Compound & System & Functional & d(Co–Cl) for the bond broken by the reaction [Å] & Bond order (Mayer) of the Co–Cl bond broken on going from reactants to products & d(H–N) for the bond broken by the reaction [Å] & Bond order (Mayer) of the H–N bond broken on going from reactants to products & Separation of the cobalt and nitrogen atoms between which the reaction forms a bond [Å] & Cobalt-nitrogen bond order from Mayer analysis for the bond that the reaction forms \\
\hline
reactant complex (RC) of CoCl$_{2}$ + HN(CH$_{3}$)$_{2}$ → Co(N(CH$_{3}$)$_{2}$)Cl + HCl, a gas-phase protolysis & quartet electronic state & ωB97X-D3(BJ) & 2.16 & 0.97 & 1.02 & 0.96 & 2.07 & 0.45 \\